Calculated properties

Q: What does HSEsol give for a two-dimensional structure of GeSe (cell parameters taken from GeTe)?
A: The ionization potential (IP) is 5.75 eV.

Task: estimate the LDA result for CsAgF2 (space group R-3m) (remark: doubtful).
Answer: reciprocal of the direction-averaged inverse hole effective mass 2.578 m_e